Calculated properties

## Ti diffusion along the symmetrical [11̄0] tilt boundary (Σ = 3, (112) boundary plane) in face-centred cubic Cu
DFT (PBEsol) results
remark: the same calculation in r2SCAN missed its lab check
Q = E_f + Em along [11̄0] (E_f = 0 if no defect must form): 1.41 eV
Q = E_f + Em along [111̄] (E_f = 0 if no defect must form): 1.86 eV
activation energy difference relative to bulk diffusion, along the easiest direction: -0.57 eV
Qgb,min − Q_bulk + E_seg: -0.76 eV

## Ge diffusion in bulk hcp Ru
RPBE results
remark: the same calculation in r2SCAN missed its lab check
Arrhenius activation energy for diffusion, including any point-defect formation term: 4.16 eV

## diffusion of B along the Σ9 (221)[11̄0] symmetric tilt grain boundary of fcc Ir
RPBE results
remark: the same calculation in r2SCAN missed its lab check
Q = E_f + Em along [11̄0] (E_f = 0 if no defect must form): 0.28 eV
Q = E_f + Em along [114̄] (E_f = 0 if no defect must form): 3.06 eV
activation energy difference relative to bulk diffusion, along the easiest direction: -1.98 eV
Qgb,min − Q_bulk + E_seg: -3.54 eV

## intergranular diffusion of In along the Σ5 (310)[001] symmetrical tilt boundary in fcc Rh
RPBE results
remark: the same calculation in r2SCAN missed its lab check; may depend on the cell's width
Q = E_f + Em along [001] (E_f = 0 if no defect must form): 1.84 eV
Q = E_f + Em along [13̄0] (E_f = 0 if no defect must form): 2.07 eV
activation energy difference relative to bulk diffusion, along the easiest direction: -1.33 eV
Qgb,min − Q_bulk + E_seg: -2.01 eV

## Cl diffusion along the coincidence interface of Cu(111) with Ta-terminated rock-salt TaN(111), matched at 13:9 surface cells, rotated by 13.9°, TaN strained by -2.3% and -2.3%
r2SCAN meta-GGA results
remark: this method missed its lab check; an idealized interface
Q = E_f + Em along [1̄01] (E_f = 0 if no defect must form): 2.01 eV
Q = E_f + Em along [12̄1] (E_f = 0 if no defect must form): 2.01 eV
activation energy difference relative to bulk diffusion, along the easiest direction: 0.57 eV
Qgb,min − Q_bulk + E_seg: -0.45 eV